Computed values

Within r2SCAN, the 193Ir Mössbauer spectrum of K4CoIr3S8 in R-3m is found to have an Ir isomer shift δ (vs. Ir metal) of -0.80 mm/s.

Ag in Im-3m was studied in r2SCAN, where its formation energy equals 0.0 eV atom⁻¹.

Within r2SCAN, V₄Mn₃Ga in Pmmm, No. 47 is found to have a per-atom electron population of the occupied Ga(4p) states of 2.7 and an occupied Ga 4p band centre relative to E_F of -3.12 eV.

Within r2SCAN+rVV10, CsHgAuSe₂ in Cmme, No. 67 is found to have a per-atom electron population of the occupied Se(4p) states of 4.9 and an occupied Se 4p band centre relative to the VBM of -2.40 eV.